Computed values

LAK on r2SCAN geometries predicts that an O atom (bonded to 2 Ga and 1 Zn; 3.13 Å from the defect) at an O vacancy (charge 0; the missing O was bonded to 2 Ga and 1 Zn; nearest metals Ga at 1.6 Å, Ga at 1.6 Å, Zn at 2.4 Å, Zn at 3.2 Å and Zn at 3.6 Å) in amorphous phase of In-Ga-Zn-O with 1:1:2 cation stoichiometry (remark: such values missed their lab check; a learned potential made the glass) has a ¹⁷O quadrupole coupling C_Q (eQV_zz/h) of 5.39 MHz.
optB88-vdW//rev-vdW-DF2 predicts that the dissociation step *Ru(PF2)2(PF3) → *Ru(PF2)(PF3) + *PF2 on the (0001) facet of Ru (remark: this method puts whole depositions too far uphill; a ligand is bound by another atom than usual) has a ΔrE for separately adsorbed species of 0.22 eV.
RPBE//rev-vdW-DF2 gives the Langmuir–Hinshelwood reaction PtF6* + SiCl3* → PtF5* + SiCl3F* on the Si termination of PtSi(011) (axis convention b < a < c) (remark: this method puts whole depositions too far uphill) a ΔrE for separately adsorbed species of -1.09 eV.
HISS predicts that the point defect N_O in monoclinic gallium oxide (3-fold Ga-coordinated O site, mean distance 1.87 Å, total magnetic moment 1 μB for q = 0 and 0 μB for q = -1, metastable configuration for q = -1) (remark: such values missed their lab check) has a vertical photoluminescence energy for electron capture at charge 0 of 0.48 eV and a vertical defect-to-conduction-band transition energy, initial charge -1 of 2.86 eV.